TaMo3Se7Te in P3m1, No. 156
functional: rVV10
density of states N(E) averaged over approximately E_F ± 0.4 eV: 0.270 states/eV per atom

La2Pt6Pd2P in Cm, neutral La interstitial, 33-atom cell
functional: r²SCAN
density of states N(E) averaged over approximately E_F ± 0.4 eV: 0.412 states/eV per atom

BaSrGa2Al2 in P4mm, No. 99, neutral gallium monovacancy (site 2 of 2), supercell of 24 atoms
functional: r2SCAN+SOC
density of states N(E) averaged over approximately E_F ± 0.4 eV: 0.403 states/eV per atom

SnPtGe in F-43m, neutral Ge-on-Sn antisite, 24-atom cell
functional: AM05
density of states N(E) averaged over approximately E_F ± 0.4 eV: 0.385 states/eV per atom

YZr2Zn in P4mm, No. 99, neutral zirconium monovacancy (next to 1 Y, 4 Zn and 8 Zr), supercell of 32 atoms
functional: PBEsol
density of states N(E) averaged over approximately E_F ± 0.4 eV: 1.044 states/eV per atom

HfZr3NbS10 in P3m1, No. 156
functional: LDA
density of states N(E) averaged over approximately E_F ± 0.4 eV: 0.227 states/eV per atom

Cu4Sn3Bi in Pmm2, No. 25, substitutional cadmium on the bismuth site, 1/4 substitution
functional: N12
density of states N(E) averaged over approximately E_F ± 0.4 eV: 0.341 states/eV per atom

LaAu6 in C2/c, No. 15, neutral lanthanum-on-gold antisite defect (site 2 of 3), supercell of 28 atoms
functional: r2SCAN+SOC
density of states N(E) averaged over approximately E_F ± 0.4 eV: 0.368 states/eV per atom

lacunar spinel V4AlS8 in F-43m, No. 216, substitutional oxygen on the sulfur site (3-fold site), with 12.5% oxygen
functional: PBEsol
density of states N(E) averaged over approximately E_F ± 0.4 eV: 0.537 states/eV per atom
spin polarization around the Fermi energy: 10.26 %
total spin magnetic moment of the cell: 0.976 μ_B
maximum site-projected spin moment: 0.270 μ_B

Ta2TiO6 in Cm, No. 8
functional: PBEsol
density of states N(E) averaged over approximately E_F ± 0.4 eV: 0.317 states/eV per atom

Ca2Ni3ZnSi4 in C222, No. 21, substitutional platinum on the nickel site (4-fold site), 1/9 substitution
functional: PBEsol
density of states N(E) averaged over approximately E_F ± 0.4 eV: 0.427 states/eV per atom

LaScCu3Ni in P3m1, No. 156
functional: BEEF-vdW
density of states N(E) averaged over approximately E_F ± 0.4 eV: 0.736 states/eV per atom
formation energy referenced to the P6/mmm phases of LaScCu4 and LaScNi4: -6.839 meV/atom

Ti2Rh4Ni2B in I4/mmm, No. 139
functional: r²SCAN
density of states N(E) averaged over approximately E_F ± 0.4 eV: 0.543 states/eV per atom

Ba2CuZn in P63/mmc, Fe substituting for Cu, 1 in 8
functional: r2SCAN+rVV10
density of states N(E) averaged over approximately E_F ± 0.4 eV: 0.787 states/eV per atom
maximum site-projected spin moment: 2.940 μ_B

Cr8Co in I4/mmm, No. 139, neutral interstitial nitrogen, supercell of 27 atoms
functional: MVS
density of states N(E) averaged over approximately E_F ± 0.4 eV: 0.857 states/eV per atom
spin polarization around the Fermi energy: -4.20 %
total spin magnetic moment of the cell: 8.004 μ_B
maximum site-projected spin moment: 1.827 μ_B

ScFe4Ga4Al4 in I4/mmm, No. 139, neutral iron-on-gallium antisite defect, supercell of 26 atoms
functional: vdW-DF-C09
density of states N(E) averaged over approximately E_F ± 0.4 eV: 0.642 states/eV per atom
spin polarization around the Fermi energy: -24.42 %
total spin magnetic moment of the cell: 12.82 μ_B
maximum site-projected spin moment: 2.385 μ_B

Y4Zn3Sn in R-3m, No. 166
functional: HSE06
density of states N(E) averaged over approximately E_F ± 0.4 eV: 0.496 states/eV per atom

Mg3Zn2Sn in P4/mmm, neutral Mg-on-Sn antisite, 54-atom cell
functional: vdW-DF3-opt1
density of states N(E) averaged over approximately E_F ± 0.4 eV: 0.368 states/eV per atom

Ga3AlP2Sb2 in P3m1, No. 156, neutral antimony monovacancy (next to 3 Al and 1 Ga), supercell of 32 atoms
functional: HSEsol
density of states N(E) averaged over approximately E_F ± 0.4 eV: 0.095 states/eV per atom

Ag2Cu2O3 in Fddd, No. 70, substitutional phosphorus on the oxygen site (next to 4 Cu), 1/12 substitution
functional: BEEF-vdW
density of states N(E) averaged over approximately E_F ± 0.4 eV: 0.311 states/eV per atom
spin polarization around the Fermi energy: 0.61 %
total spin magnetic moment of the cell: 0.878 μ_B
maximum site-projected spin moment: 0.124 μ_B

AgCuAl4 in P3m1, neutral Al-on-Cu antisite, 24-atom cell
functional: LDA
density of states N(E) averaged over approximately E_F ± 0.4 eV: 0.301 states/eV per atom

Ba5Pt2In in Fmmm, No. 69
functional: r2SCAN+SOC
density of states N(E) averaged over approximately E_F ± 0.4 eV: 0.727 states/eV per atom

Cr2InSe4 in I41/amd, Al substituting for In, 1 in 4
functional: r²SCAN
density of states N(E) averaged over approximately E_F ± 0.4 eV: 0.340 states/eV per atom
spin polarization around the Fermi energy: 77.36 %
total spin magnetic moment of the cell: 27.27 μ_B
maximum site-projected spin moment: 3.370 μ_B

TaNb5C3 in R3, neutral Ta vacancy, 36-atom cell
functional: r2SCAN+SOC
density of states N(E) averaged over approximately E_F ± 0.4 eV: 0.483 states/eV per atom